Calculated properties

| compound | case | method | remark | result |
|---|---|---|---|---|
| O3 adsorbed on Rh(211) precovered with 1.7 (EtCp) per nm² | 1.78 nm² cell | rev-vdW-DF2 | this method missed its lab check on clean surfaces; includes a transfer of charge that depends on the cell, and is probably overstated; an adsorbed state may be short-lived; only a state on top of the layer, and a chemisorbed one may have been missed; it may split as it lands | adsorption energy E_ads (negative = bound) -0.83 eV |
| N2H4 adsorbed on Mo(110) precovered with 4.5 N(CH3)2 per nm² | 1.12 nm² cell | optB88-vdW//rev-vdW-DF2 | the same calculation in rev-vdW-DF2 missed its lab check on clean surfaces; the layer rearranges into a higher form than its reference, and a lower one may exist | adsorption energy E_ads (negative = bound) -0.81 eV; E_ads − E_ads(clean surface), positive if weaker 0.90 eV |
| hexafluorobutadiene adsorbed on a free monolayer of WS2 | coverage 0.72 per nm², intact | ωB97M-V//r2SCAN+rVV10 | not checked against measurements | adsorption energy (negative if bound) -0.47 eV |
| Si₂Cl₆/NiSi(111) adsorption system (Ni/Si-terminated, 7.8 Ni/nm² preadsorbed) | 1.16 nm² surface supercell | RPBE//rev-vdW-DF2 | the same calculation in rev-vdW-DF2 missed its lab check on clean surfaces; an adsorbed state may be short-lived | adsorption energy E_ads (negative = bound) 0.54 eV |
| Al(C2H5)F2 adsorbed on Al-terminated NiAl(100) | - | rev-vdW-DF2 | this method missed its lab check | adsorption energy E_ads (negative = bound) -2.56 eV; E_f (vs. Al(s), CH₄(g), HF(g), H₂(g)) -3.81 eV |
| hexafluorobutadiene adsorbed on hydroxylated bixbyite In2O3(111), with 3.4 bridging OH per nm² | adsorbed without dissociation, 0.56/nm² | r2SCAN+rVV10 | not checked against measurements; electrons probably enter the slab's conduction band, so it's sensitive to the cell and method; a lower structure may have been missed; a bond of the surface opens | adsorption energy (negative if bound) -2.33 eV |
| EtSH adsorbed on bare Ge(111), with adatoms and rest atoms (2×2) | adsorbed without dissociation, 0.60/nm² | HSE06-D3//r2SCAN+rVV10 | the same calculation in r2SCAN+rVV10 missed its lab check; a bond of the surface opens | adsorption energy (negative if bound) -0.79 eV |
| Ti(N(CH3)2)4 adsorbed on Si-terminated C54-TiSi2(111) precovered with 7.7 CH3 per nm² | 1.82 nm² cell | RPBE//rev-vdW-DF2 | the same calculation in rev-vdW-DF2 missed its lab check on clean surfaces; the surface itself rearranges | adsorption energy E_ads (negative = bound) 0.43 eV |
| IrCl(CO)₃ on the Al/Ir-terminated (110) surface of IrAl at an initial C₂H₅ coverage of 3.9 nm⁻² | 1.02 nm² surface supercell | rev-vdW-DF2 | this method missed its lab check on clean surfaces | adsorption energy E_ads (negative = bound) -2.91 eV |
| HfF₄ adsorbate on the Si termination of HfSi(210) (axis convention b < c < a) | - | optB88-vdW//rev-vdW-DF2 | the same calculation in rev-vdW-DF2 missed its lab check | adsorption energy E_ads (negative = bound) -2.35 eV; formation energy relative to Hf(s), HF(g) and H₂(g) -9.06 eV |
| Ru(chd)(CO)3 adsorbed on Al-terminated RuAl(100) precovered with 1.9 CH3CH(CH2)CH3 per nm² | 1.61 nm² cell, chd: 1,3-cyclohexadiene | r2SCAN+rVV10//rev-vdW-DF2 | the same calculation in rev-vdW-DF2 missed its lab check on clean surfaces | adsorption energy E_ads (negative = bound) -1.43 eV; E_ads − E_ads(clean surface), positive if weaker -0.25 eV |
| tmeda adsorbed on Si-terminated NiSi2(111) precovered with 5.2 Cl per nm² | 1.15 nm² cell, tmeda: tetramethylethylenediamine | r2SCAN+rVV10//rev-vdW-DF2 | the same calculation in rev-vdW-DF2 missed its lab check on clean surfaces | adsorption energy E_ads (negative = bound) -1.58 eV; E_ads − E_ads(clean surface), positive if weaker 0.15 eV |
| H₂ adsorbed on the Al-terminated Al₃Ta(110) surface precovered with 17.2 Al atoms/nm² | 1.4 nm² surface supercell | RPBE//rev-vdW-DF2 | the same calculation in rev-vdW-DF2 missed its lab check on clean surfaces; a stray imaginary mode, so a lower structure may lie near | adsorption energy E_ads (negative = bound) 0.01 eV; E_ads − E_ads(clean surface), positive if weaker 0.00 eV |
| IrH(CO)₄ adsorbed on Ir(111) already carrying 5.8 CO adsorbates per square nanometre | 1.03 nm² surface supercell | r2SCAN+rVV10//rev-vdW-DF2 | the same calculation in rev-vdW-DF2 missed its lab check on clean surfaces; the layer rearranges into a higher form than its reference, and a lower one may exist; an adsorbed state may be short-lived; it may split as it lands | adsorption energy E_ads (negative = bound) -3.03 eV |
| SiCl₄ adsorbed on Co/Si-terminated CoSi(100) precovered with 1.9 (EtCp) per nm² | 1.56 nm² surface supercell | optB88-vdW//rev-vdW-DF2 | the same calculation in rev-vdW-DF2 missed its lab check on clean surfaces | adsorption energy E_ads (negative = bound) -0.71 eV |
| SiH₂Cl₂ adsorbed on silicon-terminated CoSi₂(111) with a precoverage of 4.0 cyclopentadienyl per nm² | 1.49 nm² surface supercell | optB88-vdW//rev-vdW-DF2 | the same calculation in rev-vdW-DF2 missed its lab check on clean surfaces; the layer has a lower arrangement that the search missed | adsorption energy E_ads (negative = bound) -0.58 eV |
| ScCl₃ on the Al/Sc-terminated (111) surface of Al₃Sc at an initial CH₃CH(CH₂)CH₃ coverage of 3.4 nm⁻² | 1.16 nm² surface supercell | r2SCAN+rVV10//rev-vdW-DF2 | the same calculation in rev-vdW-DF2 missed its lab check on clean surfaces; the layer rearranges into a higher form than its reference, and a lower one may exist | adsorption energy E_ads (negative = bound) -1.52 eV; E_ads − E_ads(clean surface), positive if weaker 1.60 eV |
| B₂H₆ on the fluorinated anatase TiO₂(101) surface, terminal F 5.2 nm⁻², bridging F 5.2 nm⁻² | adsorbed without dissociation, 0.86/nm² | rev-vdW-DF2//r2SCAN+rVV10 | not checked against measurements | adsorption energy (negative if bound) -0.20 eV |
| atomic Br adsorbed on Si-terminated tetragonal MoSi2(112) precovered with 6.5 Br per nm² | 1.24 nm² cell | rev-vdW-DF2 | this method missed its lab check on clean surfaces; the surface itself rearranges; the layer has a lower arrangement that the search missed | adsorption energy E_ads (negative = bound) -2.70 eV; E_ads − E_ads(clean surface), positive if weaker 0.55 eV |
| HCOOH adsorbed on aminated monoclinic HfO2(001), with 3.8 bridging NH2 and 3.8 bridging OH per nm² | coverage 0.95 per nm², intact | RPBE-D3//r2SCAN+rVV10 | not checked against measurements; the surface is metastable, as it has a lower form; at best metastable, as a reacted form is lower in r2SCAN+rVV10 | adsorption energy (negative if bound) -0.67 eV |
| TaBr₅ on Si-terminated TaSi₂(101̄2) with 6.5 Br atoms per nm² preadsorbed | 1.53 nm² surface supercell | RPBE//rev-vdW-DF2 | the same calculation in rev-vdW-DF2 missed its lab check on clean surfaces | adsorption energy E_ads (negative = bound) 0.42 eV |
| MoF6 adsorbed on GaN(0001), with OH on three in four of the top Ga atoms and H2O on the rest | coverage 0.95 per nm², intact | HSE06-D3//r2SCAN+rVV10 | not checked against measurements; partly dissociated, with a bond stretched by over 18%; the slab has an unscreened polarization field; the surface is metastable, as it has a lower form; at best metastable, as a reacted form is lower in r2SCAN+rVV10; a bond of the surface opens | adsorption energy (negative if bound) -1.31 eV |
| hexafluorobutadiene adsorbed on bare In0.5Ga0.5As(110) | adsorbed without dissociation, 0.69/nm² | ωB97M-V//r2SCAN+rVV10 | the same calculation in r2SCAN+rVV10 missed its lab check; the alloy is an ordered stand-in | adsorption energy (negative if bound) -1.36 eV |
| H₂ on the Si-terminated RhSi(011) surface (MnP type, axes b < a < c) with a precoverage of 18.9 F per nm² | 1.58 nm² surface supercell | rev-vdW-DF2 | this method missed its lab check on clean surfaces; the surface itself rearranges; the layer rearranges into a lower form than its reference; an adsorbed state may be short-lived; the layer has a lower arrangement that the search missed; may include a further rebuilding of the surface | adsorption energy E_ads (negative = bound) -0.07 eV; E_ads − E_ads(clean surface), positive if weaker -0.01 eV |